When VZn2In (P4/mmm) is calculated with r2SCAN, the atomic volume is 16 Å3/atom.
We ran r2SCAN on CrNi5Zn4 (P4/mmm) and found that its atomic volume is 12 Å3/atom.